## Y4CoCu3 [Pmm2], iron incorporated on the copper sublattice (Fe_{Cu}) (site 3 of 3), substituted fraction x = 1/12
r2SCAN results
unit-cell edge length a: 3.798 Å
lattice parameter b: 4.288 Å
c lattice constant: 10.27 Å
⟨d⟩ from the doped site to its 9 NNs: 2.810 Å
ΔV_atom/V_atom: -0.346 %

## ScCuSSe [C2/m], (1 0 0)-oriented surface, 12.4 Å thick film
vdW-DF3-opt1 results
remark: doubtful: it includes the strain energy of another functional's geometry
E_surf: 0.49 J/m2

## Ca4LaSe5, (001)-oriented slab, approximately 15 Å thick, {100} in cubic notation, with magnesium replacing the outermost calcium
r2SCAN results
DOS within ~0.2 eV of EF: 0.182 states/eV per atom

## Pt2Al3 [P-3m1], tantalum incorporated on the aluminum sublattice (Ta_{Al}) (6-fold site), substituted fraction x = 1/18
HSE06 results
DOS within ~0.4 eV of EF: 0.183 states/eV per atom

## ordered W0.5Mo0.5Al [P4mm], neutral vacant tungsten site (Va_{W}), 32-atom supercell
r2SCAN results
DOS within ~0.4 eV of EF: 0.469 states/eV per atom

## TiNbMoZn [P4mm], (1 1 0)-oriented surface, 4.6 Å thick film
PBEsol results
workfunction: 4.52 eV

## Pt2Zn4AlSi [P-6m2], (11-20)-oriented surface, 6.3 Å thick film
PET-OMAD-S (machine-learned potential) results
E_surf: 1.33 J/m2

## Pb2HgS2I2 [C2/m]
r2SCAN results
calculated widest gap in the density of states around EF: 2.418 eV
calculated occupied-unoccupied gap: 2.418 eV

## Pd3In [Pmmn], magnesium incorporated on the indium sublattice (Mg_{In}), substituted fraction x = 1/8
r2SCAN results
DOS within ~0.4 eV of EF: 0.481 states/eV per atom

## Sn3Si3CGe5 [Cm], arsenic incorporated on the germanium sublattice (As_{Ge}) (site 1 of 5), substituted fraction x = 1/15
HSE06 results
DOS within ~0.4 eV of EF: 0.119 states/eV per atom

## AcFePb2O6 [R3], gallium incorporated on the lead sublattice (Ga_{Pb}) (site 2 of 2), substituted fraction x = 1/6
r2SCAN results
unit-cell edge length a: 5.729 Å
c lattice constant: 15.18 Å
⟨d⟩ from the doped site to its 6 NNs: 2.052 Å
ΔV_atom/V_atom: -5.230 %

## Hf3TaS2Te3Se3 [Pm]
r2SCAN+D3(BJ) results
formation energy per atom: -1.23 eV per atom

## MgCd2S2Te [P3m1], (11-20)-oriented surface, 10.6 Å thick film
LDA results
ionization energy: 5.53 eV

## WRh3 [C2/m], neutral W-on-Rh antisite (site 2 of 3), 32-atom cell
PBEsol results
DOS within ~0.4 eV of EF: 0.745 states/eV per atom

## Ti2TaW2Mo4 [C2/m]
EV93 results
DOS within ~0.2 eV of EF: 0.762 states/eV per atom

## YPd6Ga4 [P-6m2], Hg substituting for Ga (9-fold site), 1 in 12
HSE06 results
remark: doubtful: it includes the strain energy of another functional's geometry
ΔE_sub: 2.01 eV

## Si3Ge2Sn [Cm], (0 1 0)-oriented surface, H-terminated 8.0 Å slab
HSE06 results
ionization energy: 4.90 eV

## VFe2Pt2 [C2/m], (100) surface, 8.9 Å film
PBEsol results
remark: doubtful
workfunction: 4.48 eV

## TiSn2S2Se4 [C2/m], atomically thin sheet, 1 layer thick
HISS results
ionization energy: 6.51 eV

## YIn6 [P4/nbm], (1 0 1)-oriented surface, 7.7 Å thick film
r2SCAN results
DOS within ~0.2 eV of EF: 0.478 states/eV per atom

## La3Pd2CuAl3 [P-62m], (10-10)-oriented surface, 18.8 Å thick film
PBEsol results
DOS within ~0.2 eV of EF: 0.680 states/eV per atom

## rhombohedral BaTiO3 [R3m]
HSE06 results
calculated widest gap in the density of states around EF: 4.078 eV
calculated occupied-unoccupied gap: 4.078 eV
lab value: BaTiO3 (tetragonal, P4mm): band gap 3.3 eV

## Ga4Al4N7As [Cm]
HISS results
DOS within ~0.4 eV of EF: 0.008 states/eV per atom

## GeSbTe3, lead incorporated on the antimony sublattice (Pb_{Sb}) in a sheet, substituted fraction x = 1/8
HSE06 results
DOS within ~0.4 eV of EF: 0.440 states/eV per atom

## SrPd2P4 [I4/mmm], (1 0 0)-oriented surface, 3.4 Å thick film
mBEEF results
workfunction: 4.93 eV

## HfPd9Zn2 [P4/mmm]
r2SCAN results
DOS within ~0.4 eV of EF: 0.768 states/eV per atom

## Ti3In [Pm-3m]
HSE06 results
calculated Eg: 0.00 eV

## Hf2Ge [I4/mcm]
LDA results
DOS within ~0.4 eV of EF: 0.465 states/eV per atom

## La2Rh2Au [P2/m]
rVV10 results
DOS within ~0.4 eV of EF: 0.632 states/eV per atom

## MnPtNi2N [P4/mmm], chromium incorporated on the manganese sublattice (Cr_{Mn}), substituted fraction x = 1/8
r2SCAN+rVV10 results
DOS within ~0.4 eV of EF: 0.760 states/eV per atom
electron spin polarization in an energy window around EF: -15.61 %
highest spin magnetic moment among all atomic sites: 3.290 μ_B

## CdHg2SeTe2 [Imm2], neutral tellurium interstitial (Te_{i}), 30-atom supercell
r2SCAN results
maximum host-atom displacement: 1.441 Å

## Mg3ScPt12 [P4/mmm], neutral vacant platinum site (Va_{Pt}) (site 3 of 5), 32-atom supercell
HSE06 results
DOS within ~0.4 eV of EF: 0.610 states/eV per atom